Calculated properties

We ran r2SCAN+rVV10 on a random substitutional alloy of MoSeS [No. 194] and found that its volume is 19.4 Å³/atom.

We ran r2SCAN meta-GGA on orthorhombic SbP2O6 (110) [No. 63] (O termination above P) and found that its surface energy is 0.31 J/m2.

When a fluorine dopant on an oxygen site in trigonal Bi2SrO6 [No. 162] is calculated with HSE06 hybrid DFT (remark: further charges may be stable), the transition level above valence band (+1/-1) is 2.69 eV and the transition level below conduction band (+1/-1) is 0.08 eV.

We ran r2SCAN with HSE06 band edges on Zn vacancy in CdZn4O5 [I-4m2] (site 4e at 0 0 0.2) and found that its unpaired electrons (charge -1) is 1 and its unpaired electrons (charge -2) is 0.00.

When a chlorine-site vacancy in rhombohedral KZn2BO3Cl2 [No. 155] is calculated with r2SCAN with HSE06 band edges, the transition level above valence band (+1/0) is 3.96 eV, the transition level below conduction band (+1/0) is 1.63 eV, the transition level above valence band (0/-1) is 4.60 eV and the transition level below conduction band (0/-1) is 0.99 eV.

When a fluorine dopant on an oxygen site in rhombohedral PtZnBa3O6 [No. 167] (in the growth limit that most favours this defect) is calculated with r2SCAN with HSE06 band edges, the formation energy with Fermi level at valence band top (charge +1) is -0.23 eV, the formation energy with Fermi level at valence band top (charge 0) is 1.89 eV and the formation energy with Fermi level at valence band top (charge -1) is 4.40 eV.

When the (110) surface of C10H8CoN2S2 [C2/c] (ending in H over H, C, C, H, CoN, N, CH, C, S and C2S, from the bulk band edges) is calculated with r2SCAN+rVV10, the ionization energy is 4.82 eV.

When Mg and Ni on each other's sites in MgNi3C [Pm-3m] (charge: 0) is calculated with r2SCAN meta-GGA, the energy to exchange two nearby atoms is 1.88 eV.

We ran r2SCAN with HSE06 band edges on Cu on Ti's site in Rb2Cu2TiS4 [P42/mcm] and found that its unpaired electrons (charge +1) is 0.00, its unpaired electrons (charge 0) is 3, its unpaired electrons (charge -1) is 2 and its unpaired electrons (charge -2) is 1.

We ran HSE06 hybrid DFT on a bromine dopant on a sulfur site in trigonal Li4P2S6 [No. 164] (on the 6i (0.23, 0.77, 0.24) site) and found that its transition level above valence band (+1/0) is 1.98 eV, its transition level below conduction band (+1/0) is 1.75 eV, its transition level above valence band (0/-1) is 2.19 eV and its transition level below conduction band (0/-1) is 1.53 eV.

When a chromium dopant on a gallium site in tetragonal ordered Ga0.75Al0.25P [No. 121] (Wyckoff 2a (0, 0, 0), at the chemical potential limit that most favors the defect) is calculated with r2SCAN with HSE06 band edges, the formation energy with Fermi level in mid gap is 1.50 eV.

We ran r2SCAN meta-GGA on the (100) surface of Fe6SnSi [P4/mmm] (ending in Fe3Sn over Fe3Si) and found that its work function is 4.42 eV.

We ran HSE06 hybrid DFT on orthorhombic TiFe2O5 (001) [No. 63] (Fe termination above O, from the bulk band edges) and found that its electron affinity is 2.93 eV.

We ran r2SCAN with HSE06 band edges on an interstitial copper atom in ferroelectric orthorhombic HfO2 (in the growth limit that most favours this defect) (remark: further charges may be stable) and found that its formation energy with Fermi level at valence band top (charge +3) is -2.04 eV, its formation energy with Fermi level at valence band top (charge +2) is -1.37 eV, its formation energy with Fermi level at valence band top (charge +1) is 0.58 eV, its formation energy with Fermi level at valence band top (charge 0) is 5.50 eV and its formation energy with Fermi level at valence band top (charge -1) is 9.79 eV.

We ran r2SCAN+rVV10 with HSE06 band edges on a sodium dopant on a tungsten site in 2H-WSe2 (in the growth limit that most favours this defect) and found that its formation energy with Fermi level in mid gap is 3.70 eV.

When a random alloy of Lu0.25Y0.75VO3 [Pnma] is calculated with r2SCAN+U, the energy of formation is -3.28 eV/atom.